Calculated properties

zinc interstitial in methylated silica glass (SiCOH) with two methyls per three silicon atoms, net charge +2, Fermi energy at midgap, cell average over ground-state sites / DD-PBE0 on r2SCAN geometries (remark: not checked against measurements; the glass is a bond-switching model) / solution energy relative to a free Zn atom 0.89 eV
magnesium interstitial in hydrogenated SiCN glass, 39 at.% hydrogen, net charge +1, Fermi energy at midgap, cell average over ground-state sites / DFT-r2SCAN (remark: not checked against measurements; the glass is a bond-switching model; charge or spin leaves the guest in some cells; the glass settled further in some cells) / solution energy relative to bulk Mg 1.22 eV / solution energy relative to a free Mg atom -0.49 eV